| compound | system | theory | remark | lowest segregation energy, referenced to a substitutional site in bulk NiSi₂ (negative values favour segregation) [eV] |
|---|---|---|---|---|
| Sb replacing Si at the Σ3 (111)[1-10] symmetrical tilt grain boundary in C1 NiSi₂ | solute concentration at the boundary of 1 atom/0.88 nm² | r2SCAN | not checked against measurements | -1.89 |